Simulation summary

r2SCAN gives LaYPd2 in Amm2 a compression modulus of 79 GPa.
r2SCAN gives TaO2 in P21/c a compression modulus of 254 GPa.
r2SCAN predicts that Y₃Ir₂AuZn₃ in No. 189 has a compression modulus of 109 GPa.
r2SCAN gives Mg₂RhAl₃ in No. 194 a compression modulus of 99 GPa.
r2SCAN gives MgTi₄Ir₅ in No. 123 a compression modulus of 207 GPa.
r2SCAN+rVV10 gives AgBiSnS₄ in No. 74 a compression modulus of 64 GPa.
r2SCAN predicts that Zr3NiO in Cmcm has a compression modulus of 162 GPa.
r2SCAN gives Ti₃TaMn₄ in No. 47 a compression modulus of 137 GPa.